Simulation summary

| Compound | Space group | Case | Functional | Result |
|---|---|---|---|---|
| Y2GeMoO8 | I-4 | - | r²SCAN | second-order elastic constant C11 262 GPa; second-order elastic constant C12 139 GPa; second-order elastic constant C13 93.2 GPa; second-order elastic constant C33 235 GPa; second-order elastic constant C44 31.3 GPa; second-order elastic constant C66 37.3 GPa |
| monoclinic Ti3O3N2 | Cm | - | r²SCAN | second-order elastic constant C44 130 GPa; second-order elastic constant C55 88.1 GPa; second-order elastic constant C66 54.1 GPa; second-order elastic constant C15 7.2 GPa; second-order elastic constant C25 3.3 GPa; second-order elastic constant C35 -1.3 GPa |
| Mg4V2O9 | P-3c1 | holes | r²SCAN+SOC | absolute Seebeck coefficient S(T = 600 K) at doping level N = 1e+18 cm⁻³ 816 μV K⁻¹; absolute Seebeck coefficient S(T = 600 K) at doping level N = 1e+19 cm⁻³ 618 μV K⁻¹; absolute Seebeck coefficient S(T = 600 K) at doping level N = 1e+20 cm⁻³ 419 μV K⁻¹; absolute Seebeck coefficient S(T = 600 K) at doping level N = 1e+21 cm⁻³ 223 μV K⁻¹ |
| orthorhombic Ni4Nb2O9 | Pbcn | - | r²SCAN+U and HSE06 | wavenumber ν̃ of the most intense IR line 639 cm^-1; intensity of the strongest IR band 1696 km/mol; sum of IR intensities 13824 km/mol; maximum polar-mode LO frequency ωLO 868 cm^-1 |
| monoclinic Y4Al2O9 | P2_1/c | evaluated at temperature T = 600 K | r²SCAN | 50% thermal conductivity accumulation frequency at 100 nm grain size 52 cm^-1; 90% thermal conductivity accumulation frequency at 100 nm grain size 255 cm^-1 |
| monoclinic disodium trithiocarbonate | C2/c | - | r²SCAN | maximum polar-mode LO frequency ωLO 936 cm^-1 |
| monoclinic Sr2Mg2Sb3 | C2/m | - | r²SCAN+rVV10 | rms displacement u_rms of Sb along [100] at T = 298 K 0.103 angstrom; square root of the b-axis mean-square displacement of Sb at 298 K 0.103 angstrom; 298 K rms displacement ⟨u_c²⟩^(1/2) of antimony atoms 0.099 angstrom |
| alpha-gallium sesquioxide | - | - | r²SCAN | Ga-projected mean phonon frequency 237 cm^-1; O-projected mean phonon frequency 488 cm^-1 |